Simulation summary

Crystal	Symmetry	System	Method	Remark	Result	measured
1000 °C-grown GaAs + 50% GaP alloy (anion share 0.35, Be dopant at 10^19.9 atoms/cm³)	-	-	VASP (PBEsol with hybrid band edges)	-	log10 of the holes per cm³ 19.73; log10 of the solubility per cm³ 20.16; supersaturation -0.0585 eV	-
MgPt2In	Fm-3m	-	r²SCAN	-	formation energy -0.72 eV per atom	-
CuAlCl4	I-4	(100) surface	HSE06, with the vacuum from r2SCAN+rVV10	-	ionisation energy by HSE06 7.46 eV; electron affinity by HSE06 2.76 eV	-
Li2O4Te	P2/c, no. 13	element: Li, temperature: 600, vacancies: 2	PET-MAD corrected by r2SCAN, by classical dynamics	an upper limit	log10 of Li's tracer diffusion coefficient (or its upper limit) at 600 K with 2% of its sites empty, in dynamics under a potential corrected by DFT -6.03 cm²/s; log ionic conductivity of Li (or its upper limit) at 600 K with 2% of its sites empty -0.56 log₁₀ of S/cm	-
NC–Si–O–Si–H surface dimer under +1.5% strain	-	-	VASP (PBE, half hole)	-	N 1s shift -1.16 eV; Si 2p shift of the left atom 1.35 eV	-
marcasite FeS2	Pnnm	(101) surface	HSE06, with the vacuum from r2SCAN+rVV10	-	ionisation energy by HSE06 5.61 eV; electron affinity by HSE06 3.39 eV	-
vacancy-ordered double perovskite Cl6Cs2Zr	-	-	r2SCAN+rVV10	-	formation energy -2.40 eV per atom	formation enthalpy -1992 kJ/mol (298 K)
Na2O4S-III	-	-	r²SCAN	-	electronic permittivity by r2SCAN 2.22	-
BaLi2O2	Pnma, no. 62	-	evGW0 from r2SCAN	-	least direct gap by evGW0 5.85 eV	-
AlGe3NaO8	Cm, no. 8	-	r²SCAN	-	formation energy -2.14 eV per atom	-
BaNiSn3	I4mm, no. 107	(101) facet, non-spin-polarized	r2SCAN+rVV10	-	surface energy 0.90 J/m²	-
YbPtBi	F-43m	(110) surface	r2SCAN+rVV10	-	work function 3.82 eV	-
ClGeS3	R32, no. 155	-	r2SCAN+D4	-	formation energy -0.38 eV per atom	-
B3Cu2Ir4	Immm, no. 71	-	r²SCAN	-	volume 11.6 Å³ per atom	-
AcNi2Th2N5	Immm	neutral N vacancy, N-rich	GGA-PBEsol	-	formation energy 0.49 eV	-
ClPbRbSnTe2	Pmn21, no. 31	-	HSE	-	calculated least direct gap 1.10 eV; density 5.52 g/cm³; energy above competing phases 20 meV/atom	-
GaP, doped with 10^17 cm⁻³ Be, grown at 1000 °C with anion share 0.65	-	-	VASP (PBEsol with hybrid band edges)	in holes, at the solubility limit	log10 of the doping limit per cm³ 19.28	-
Al2EuGe2	P-3m1, no. 164	-	a learned potential, on slabs that it relaxed and DFT didn't	-	mean surface energy of the equilibrium shape, from slabs that a learned potential relaxed and DFT didn't 0.77 J/m²; share of the equilibrium shape on its main form of face, from slabs that a learned potential relaxed and DFT didn't 83 %; flatness of the equilibrium shape, from slabs that a learned potential relaxed and DFT didn't 1; elongation of the equilibrium shape, from slabs that a learned potential relaxed and DFT didn't 1.13; sphericity of the equilibrium shape, from slabs that a learned potential relaxed and DFT didn't 0.86	-
GaSe with 30% InSe, doped with 10^16.3 cm⁻³ Cd, grown at 510 °C with anion share 1	-	-	our DFT code (r2SCAN)	an upper limit	log10 of the compensating charge per cm³ 12	-
3R-AgO2Sc	-	-	r2SCAN+rVV10	-	density-of-states mass of the electrons 0.79 mₑ; electron mass in the lightest direction 0.30 mₑ; electron mass in the heaviest direction 1.35 mₑ; electrons' distance to the next band at their edge 2.17 eV; density-of-states mass of the holes 3.89 mₑ; hole mass in the lightest direction 0.79 mₑ	-
Ga9HZr3	Cm, no. 8	-	r²SCAN	-	density 7.11 g/cm³; cohesive energy 3.81 eV/atom; states at Fermi level 0.443 per eV per atom	-
kesterite Ag2S4SnZn	-	-	r²SCAN	-	density 4.77 g/cm³; energy above competing phases -12 meV/atom; cohesive energy 3.28 eV/atom	density 4.822 g/cm³ (pirquitasite, X-ray density, natural mineral)
CSTa2	P63/mmc, no. 194	(0001) facet	r2SCAN+rVV10	-	work function 5.25 eV	-
ReIr2B2	I4/mmm	-	LDA	-	formation energy -0.10 eV per atom	-